At the SCAN+rVV10 level, ordered Ge₀.₇₅Sn₀.₂₅S₀.₇₅Te₀.₂₅ (Amm2) (remark: doubtful: it includes the strain energy of another functional's geometry) shows a formation energy of -0.19 eV per atom.

According to PBEsol, cadmium tin arsenide (Ama2) (biaxially strained by -1.5% in the (001) plane) has a density of states within about 0.4 eV of the Fermi level of 0.132 states/eV per atom, an energy relative to the unstrained cell of 2.591 meV/atom and a mean in-plane stress, positive in tension of -0.940 GPa.

At the HSE06@PBE level, TlInB₂O₆ (R-3) (biaxially strained by -2% in the (11-20) plane) shows a theoretical band gap of 3.28 eV.

At the HSE06+D3 level, CIN (Pmmn) shows a theoretical smallest direct gap of 5.443 eV.

According to PBEsol, HfFe₄Al₈ (I4/mmm) has a lattice constant a of 8.492 Å, a lattice constant c of 4.925 Å, a density of 5.777 g/cm³, a mean distance to the nearest neighbour of 2.527 Å, a shortest distance from Al to its first shell of neighbours of 2.471 Å and a longest distance from Al to its first shell of neighbours of 3.144 Å.

At the SG4 level, BeHg₃S₂Te₂ (R3m) (remark: without LO-TO splitting) shows a highest zone-center phonon frequency of 581 cm⁻¹.

At the r²SCAN+D3(BJ) level, LiH₃NBr (P2₁) shows a formation energy of -0.93 eV per atom.

According to HSE06, Ni₆Al₅Pb (Cmmm) has a volume of 12.6 Å³ per atom.

According to PET-MAD-S 1.6 (machine-learned potential), Zn₂InSb₂ (I4/mmm) (biaxially strained by -1.2% in the (110) plane) has an energy relative to the unstrained cell of 0.621 meV/atom and a mean in-plane stress, positive in tension of -0.304 GPa.

At the optPBE-vdW level, VCu (P4/mmm) shows a density of states within about 0.2 eV of the Fermi level of 1.250 states/eV per atom and a mean Fermi velocity of 3.655 10⁵ m/s.

According to r²SCAN-L, Nb4RhCu (Cmmm) has a volume of 16.7 Å³ per atom.

At the PET-OMat-S (machine-learned potential) level, TbCo₄Au (F-43m) shows a formation energy of -0.14 eV per atom.